First-principles data

Compound & System & Functional & Remark & Result \\
\hline
Si(CH3)2(OH)-OSi(OH)3 in water & prior to attack on the bond marked by the dash & B3LYP-D4/C-PCM & - & Si-O distance (bond to the leaving group) 1.662 Å \\
polar orthorhombic (Pca21) HfO2 with Ta on 12.5% of the cation sites and N on 6.25% of the anion sites & fully relaxed, one Hf28Ta4O60N4 SQS, uniform switching through the tetragonal P4_2/nmc structure & r²SCAN+rVV10 & not checked against measurements; the tetragonal structure is distorted & switching barrier 82.1 meV per formula unit; energy of the reversed state relative to the start, with the dopants left in place -0.3 meV per formula unit; spontaneous polarization (half the charge switched along c) 54.6 μC/cm² \\
O vacancy in TiN(001)/m-HfO2(010)/TiN(001) & interface 1, m-HfO2 side, 6.9 Å from the electrode's surface plane, site bonded to 4 Hf, 9.4×10¹³ /cm² & hybrid DFT (HSE06) & one site in one model & charge state at the electrode's Fermi level 0.00 e; number of Bader electrons that the electrode gains from the defect 0.00; shortest distance across the vacancy, Hf-Hf 3.29 Å \\
a-HfO2 with an OH site density of 6.7 sites/nm² & reaction [C6H13S]* + HfCl4 → Cl* + [C6H13S]HfCl3 at a full inhibitor layer of hexanethiol (bound by HexSH + OH* → C6H13S* + H2O; 4.2 per nm²), less one molecule per cell,, 10 Pa gas pressure, 1.19 nm² cell & transition-state theory on optB88-vdW//r²SCAN+rVV10 & not checked against measurements; a lower path may exist; from a constrained structure, not a true saddle; one patch of a glass that a learned potential made; the products lie above the transition state; the top may be a constrained point on the way into the layer; with estimated vibrations & log10 of the rate constant of the reaction from the adsorbed state in s⁻¹ (250 °C) 2.2 \\
reaction H2* → 2 H* on Al-terminated θ-CuAl2(001) precovered with 2.7 (Cp) per nm² & cell cross-section 1.83 nm^2 & optB88-vdW//rev-vdW-DF2 & the same calculation in rev-vdW-DF2 missed its lab check on clean surfaces' barriers & activation barrier from the adsorbed reactant 1.10 eV; reverse activation barrier from the separately adsorbed products 1.06 eV; energy of the transition state relative to the gas-phase reactant 0.99 eV \\
gas-phase dissociative ionization e⁻ + Ru(allyl)(CO) → Ru(allyl)⁺ + CO + 2 e⁻ & - & B2GP-PLYP-D3(BJ)//ωB97X-D3(BJ) & not checked against measurements & thermochemical threshold energy at 0 K 8.94 eV \\
gas-phase reaction Ge(OMe)4 + NH3 → Ge(NH2)(OMe)3 + MeOH & - & PBE0-D3(BJ) & - & magnitude of the transition state's imaginary frequency 1079 cm-1; N-H distance in the transition state (breaking bond) 1.237 Å; Ge-O distance in the transition state (breaking bond) 2.066 Å; O-H distance in the transition state (forming bond) 1.245 Å; Ge-N distance in the transition state (forming bond) 1.949 Å \\
reaction Co(iPr-amd)2* → Co(CH3CH(CH3)NC(CH2)NCH(CH3)CH3)(iPr-amd)* + H* on Si-terminated CoSi2(111) & iPr-amd: N,N'-diisopropylacetamidinate & RPBE//rev-vdW-DF2 & may be bound too weakly, as this method favours another spin & energy of the transition state relative to the gas-phase reactant 1.91 eV \\
wet-chemical Ge-Si bond oxidation in native-oxide-capped SiGe (cluster model Ge(OSiH3)3-SiH3) by aqueous HO2⁻ & multistep oxidation in 1 M etchant with 3 extra explicit solvent waters & ωB97M-V/C-PCM//B3LYP-D4 & this method missed its lab check & Gibbs energy of the reactant complex relative to the separated reactants (25 °C) 18.6 kJ/mol; Gibbs energy of the first intermediate relative to the separated reactants (adduct, 25 °C) -20.5 kJ/mol; Gibbs energy of the second transition state relative to the separated reactants (Si-O forms and Ge-O breaks, 25 °C) 9.2 kJ/mol; Gibbs energy of the second intermediate relative to the separated reactants (with the bond whole, 25 °C) -8.7 kJ/mol; Gibbs energy of the third intermediate relative to the separated reactants (with the bond broken and nothing in its place, 25 °C) -87.8 kJ/mol; Gibbs energy of the fourth transition state relative to the separated reactants (Ge-O forms and O-O breaks, 25 °C) -33.7 kJ/mol \\
180° wall between polar domains on the (10-10) plane of wurtzite ZnSe & IDB* boundary on {10-10}, -3% equibiaxial strain ⊥ c & r²SCAN+rVV10 & - & mean bond length of Zn (inside a domain) 2.412 Å; mean bond length of Zn (at the wall) 2.405 Å; mean bond length of Zn (at the moving wall's transition state) 2.386 Å \\
rutile GeO2 & Ge-site Zr (Zr_Ge), charge 0, atom: O with 2 Ge at 1.86 to 1.87 Å and 1 Zr at 2.04 Å, 2.0 Å from the defect & PBEsol ΔSCF on r²SCAN geometries & such values missed their lab check & core-level O 1s binding-energy shift (relative to the perfect crystal) -0.34 eV \\
amorphous-phase Si2N2O & one H2O molecule, in the ring of 7 Si, 5 N and 2 O forming one cell's limiting constriction, whose centre lies 1.89 Å from the nearest atom of the undistorted network, shortest contact 1.29 Å for H···O & rev-vdW-DF2 on r²SCAN+rVV10 geometries & not checked against measurements; a learned potential made the glass; for the intact gas, which may also react with the glass & barrier to permeation (highest point of the easiest path through the glass, relative to the free gas) 2.76 eV; barrier to diffusion (highest point of the easiest path through the glass, relative to the lowest site) 3.39 eV \\